Calculated properties

formula	symmetry	functional	result
BaYAuSi3	Fmmm, no. 69	DFT (r2SCAN)	mean imaginary dielectric constant ε₂ due to interband transitions at wavelengths of 800 to 2500 nm 12
MgFePd2	P4/mmm, no. 123	DFT (r2SCAN)	reflectance dip wavelength 420 nm; reflectivity at the dip wavelength 47 %
Na4Sn2Si3O12	R-3c, no. 167	r²SCAN shifted to the HSE06 gap	threshold energy for direct absorption of 1 per micrometer 6.32 eV; theoretical energy difference ΔE (absorption onset minus band gap) 1.10 eV; threshold energy for direct absorption of 10 per micrometer 6.86 eV; linear absorption coefficient (direct transitions, 589 nm) 0.00 per μm; theoretical maximum power conversion efficiency of a 0.5 μm thick solar cell from direct absorption 0.0 %
Ca4Rh	Cmce, no. 64	r²SCAN+rVV10	average Ca Bader charge 0.83 e; average Rh Bader charge -3.30 e
La5SiBi2	Pnma	r²SCAN+rVV10	shortest La–Si bond length 3.00 angstrom; shortest La–Bi bond length 3.37 angstrom
ZnSbAsO6	P-31c	DFT (r2SCAN)	energy above the ground-state hull 53 meV atom⁻¹; E_coh per atom 4.11 eV per atom; D_calc 6.14 g/cm^3; formation energy with SOC -1.449 eV per atom
Y3Ti3Rh9Si2	P-62m, no. 189	DFT (r2SCAN)	imaginary part of the interband dielectric function at 0.5 eV 71; imaginary part of the interband dielectric function at 0.75 eV 38; imaginary part of the interband dielectric function at 1 eV 34; imaginary part of the interband dielectric function at 1.25 eV 34; imaginary part of the interband dielectric function at 1.5 eV 25; imaginary part of the interband dielectric function at 2 eV 20
Ba2Pd2Ge	Fdd2, no. 43	DFT (r2SCAN)	volume per atom 26.3 A^3/atom
C6H18Cl2N6Pt	P21/c, no. 14	r²SCAN+rVV10 shifted to the HSE06 gap	refractive index at 589 nm for light polarized at 17° to a 1.72; refractive index at 589 nm for light polarized along b 1.74; n at 589 nm along the indicatrix axis 33° from the crystallographic c axis 1.81
PtAg2Au6	C2/m, no. 12	DFT (r2SCAN)	plasma frequency 7.13 eV; root mean square (RMS) electron velocity on the Fermi surface 10.9 ×10⁵ m/s; interconnect figure of merit ρλ 10.9 ×10⁻¹⁶ Ω m²; smallest intraband plasma frequency 6.49 eV; ω_p,max 7.44 eV; resistivity scaling figure of merit ρλ for the best axis 9.93 ×10⁻¹⁶ Ω m²
SmN	Fm-3m	DFT (r2SCAN)	B_0 158 GPa
Pd3GeSe	Pmc21	DFT (r2SCAN)	ρλ along the worst axis 37.3 ×10⁻¹⁶ Ω m²
BaTi4Te8	R-3m, no. 166	r²SCAN+rVV10	average Ba Bader charge 1.45 e; average Ti Bader charge 1.47 e; average Te Bader charge -0.92 e
CsAu2PSe4	I222, no. 23	r²SCAN+rVV10	conduction-band effective mass 0.88 mₑ
BaCuSnP	P4/nmm, no. 129	r²SCAN+rVV10	occupation n_5p per Sn atom 2.9; centre of gravity of the occupied Sn 5p states with respect to the Fermi energy -2.44 eV; occupation n_3p per P atom 4.5; centre of gravity of the occupied P 3p states with respect to the Fermi energy -2.91 eV
Hf3AlN	Cmcm, no. 63	DFT (r2SCAN)	imaginary part of the interband dielectric function at 0.5 eV 30; imaginary part of the interband dielectric function at 0.75 eV 27; imaginary part of the interband dielectric function at 1 eV 19; imaginary part of the interband dielectric function at 1.25 eV 14; imaginary part of the interband dielectric function at 1.5 eV 15; imaginary part of the interband dielectric function at 2 eV 18